Calculations on Ga2 Hf3 (P4/mbm) with DFT (r2SCAN) yield a volume of 19.1 Å³/atom.
Calculations on S4 Sn3 Zn1 (Pm3̄m) with DFT (r2SCAN) yield a volume of 22.4 Å³/atom.
Calculations on S7 Se3 Sn1 Zr4 (P3m1) with r²SCAN+D3(BJ) yield a volume of 23.6 Å³/atom.
Calculations on Cu1 Sc1 Se4 Sn1 (Imma) with PET-OMat-S (machine-learned potential) yield a volume of 24.3 Å³/atom.